Simulation summary

Within r2SCAN meta-GGA, CaPdGe2 [Immm] is found to have a R at λ = 450 nm of 47 %, a R at λ = 550 nm of 51 %, a R at λ = 633 nm of 56 % and a R at λ = 650 nm of 56 %.
Ge1 Pt1 Se1 [Pca2$_{1}$] was studied in r2SCAN shifted to the HSE06 gap, where its refractive index n along [100] at λ = 589 nm equals 5.13, its refractive index n$_{b}$ at 589 nm equals 5.41 and its real part of the refractive index for E ∥ c at 589 nm equals 5.24.
Mg1 S7 Y4 [Cm] was studied in HSE06 hybrid DFT, where its calculated E$_{g}$^dir equals 2.29 eV and its calculated E$_{gap}$ with SO coupling equals 1.82 eV.
Within r2SCAN+rVV10, Ni1 Se3 Si1 [C2/m] is found to have a stiffness coefficient c$_{11}$ of 32.8 GPa, a stiffness coefficient c$_{12}$ of 10.4 GPa, a stiffness coefficient c$_{13}$ of 14.7 GPa, a stiffness coefficient c$_{22}$ of 165 GPa, a stiffness coefficient c$_{23}$ of 11.5 GPa and a stiffness coefficient c$_{33}$ of 23.8 GPa.
Na1 O4 Os1 [I4$_{1}$/a] was studied in r2SCAN shifted to the HSE06 gap, where its ordinary-ray index of refraction at a wavelength of 589 nm equals 1.90 and its real part of the refractive index for E ∥ c at 589 nm equals 2.41.
Au1 Co2 Nb2 [P4/mbm] was studied in r2SCAN meta-GGA, where its bare conduction-electron plasma energy E$_{p}$ equals 2.80 eV, its unscreened plasma energy (minimum over polarisation directions) equals 2.45 eV, its lowest-energy plasmon equals 14.61 eV, its solar absorptance at zero transmittance equals 43 %, its luminous transmittance of a 10 nm thick film equals 15 % and its width of the hyperbolic region equals 0.00 eV.
Bi1 Ga1 Te1 [Cm] was studied in r2SCAN+rVV10, where its m$_{h}$* at 18° from [10−1] equals 0.18 m_e, its m*$_{h}$,b equals 0.42 m_e and its m$_{h}$* at 14° from [101] equals 0.69 m_e.
Within r2SCAN+rVV10, Cl5 Rb1 Tl2 Zn1 [I4/mcm] is found to have an energy above the convex hull of 0.0 meV/atom, a cohesive energy of the solid of 3.11 eV atom⁻¹, a mass density of 4.91 g/cm^3 and a ΔH$_{f}$ (incl. SOC) of -1.537 eV atom⁻¹.
F5 Pd1 [C2/c] was studied in r2SCAN+rVV10, where its stiffness coefficient c$_{46}$ equals 0.4 GPa.
Within r2SCAN+rVV10, FrAmBr6 [R-3m] is found to have an energy offset ΔE to the next same-spin valence band of 0.17 eV.
N2 Si1 Sr1 [P2$_{1}$/c] was studied in r2SCAN meta-GGA, where its stiffness coefficient c$_{11}$ equals 143 GPa, its stiffness coefficient c$_{12}$ equals 96.9 GPa, its stiffness coefficient c$_{13}$ equals 94.6 GPa, its stiffness coefficient c$_{22}$ equals 176 GPa, its stiffness coefficient c$_{23}$ equals 52.6 GPa and its stiffness coefficient c$_{33}$ equals 211 GPa.
Ag2 Ca1 Ga2 [P4/nmm] was studied in r2SCAN meta-GGA, where its free-carrier plasma frequency equals 6.26 eV, its RMS Fermi velocity equals 8.15 ×10⁵ m/s, its ρλ equals 10.6 ×10⁻¹⁶ Ω m², its smallest principal plasma frequency equals 5.54 eV, its largest principal value of ω$_{p}$ equals 6.60 eV and its ρλ product along the best axis equals 9.38 ×10⁻¹⁶ Ω m².
Within r2SCAN meta-GGA, BaZnGa2Si [Imm2] is found to have a lightness in the CIE L*a*b* color space of 79, a CIELAB a* of -1, a b* of -6 and a CIELAB chroma of 6.
Within r2SCAN meta-GGA, Cu2 In3 Mg3 Rh1 [P-62m] is found to have an E$_{form}$ of -0.2 eV atom⁻¹.
K1 O4 Pb1 Rh1 [Imma] was studied in r2SCAN meta-GGA, where its E(VB) − E(VB−1) equals 0.00 eV.
Ba1 Fe1 N2 [Cmce] was studied in r2SCAN meta-GGA, where its effective mass of electrons along the crystallographic a axis equals 1.7 m_e, its electron mass parallel to the c-axis equals 2.5 m_e and its m$_{e}$* along b equals 5.5 m_e.